Simulation summary

Calculations on tetragonal spinel manganese orthotitanate (face: (0 0 1), u: Mn 0) with r2SCAN+U with 0 eV on Mn yield an oxygen evolution overpotential η of 0.46 V, a ΔG_O* − ΔG_OH* of 1.62 eV and a ΔG_OH* of 0.22 eV.
Calculations on alpha-manganese(II) molybdate [C2/m, No. 12] (u: Mn 0) with r2SCAN+U with 0 eV on Mn yield an oxygen evolution overpotential η of 0.70 V, a ΔG_O* − ΔG_OH* of 1.93 eV and a ΔG_OH* of 0.91 eV.
With r2SCAN+U, we obtain for Li$_{5}$Mn$_{2}$Fe$_{3}$O$_{10}$ [C2/c, No. 15] (face: (0 1 0)) an oxygen evolution overpotential η of 0.80 V, a ΔG_O* − ΔG_OH* of 2.03 eV and a ΔG_OH* of 0.75 eV.
Calculations on lutetium chromite [Pnma, No. 62] (face: (0 1 0)) with r2SCAN+U yield an oxygen evolution overpotential η of 1.48 V, a ΔG_O* − ΔG_OH* of 0.74 eV and a ΔG_OH* of -1.09 eV.
Calculations on Ni2V2O7 [P21/c] (u: Ni 5) with r2SCAN+U with 5 eV on Ni yield an oxygen evolution overpotential η of 1.15 V, a ΔG_O* − ΔG_OH* of 2.35 eV and a ΔG_OH* of 2.38 eV.
Calculations on HfVO$_{4}$ [P2/c, No. 13] (face: (0 1 1)) with r2SCAN+U yield an oxygen evolution overpotential η of 1.53 V, a ΔG_O* − ΔG_OH* of 0.19 eV and a ΔG_OH* of -0.36 eV.
With r2SCAN+U, we obtain for wolframite-type manganese tungsten oxide an oxygen evolution overpotential η of 0.95 V, a ΔG_O* − ΔG_OH* of 2.18 eV, a ΔG_OH* of 1.19 eV and an abs(ΔG_O* − ΔG_OH* − 1.6 eV) of 0.58 eV.
Calculations on double perovskite Ba2MnWO6 [Fm-3m] (face: (1 0 0)) with r2SCAN+U yield an oxygen evolution overpotential η of 1.13 V, a ΔG_O* − ΔG_OH* of 1.49 eV and a ΔG_OH* of -0.51 eV.
With r2SCAN+U, we obtain for BaCu$_{2}$V$_{2}$O$_{8}$ [I$\bar{4}$2d, No. 122] (face: (1 0 0)) an oxygen evolution overpotential η of 1.41 V, a ΔG_O* − ΔG_OH* of 0.99 eV and a ΔG_OH* of -1.09 eV.
With r2SCAN+U with 0 eV on Mn, we obtain for MnFe3O5 [Cmcm] (u: Mn 0) an oxygen evolution overpotential η of 0.91 V, a ΔG_O* − ΔG_OH* of 2.14 eV and a ΔG_OH* of 0.02 eV.
Calculations on inverse trirutile Cr$_{2}$WO$_{6}$ (u: Cr 1.5) with r2SCAN+U with 1.5 eV on Cr yield an oxygen evolution overpotential η of 0.57 V, a ΔG_O* − ΔG_OH* of 1.39 eV and a ΔG_OH* of 1.14 eV.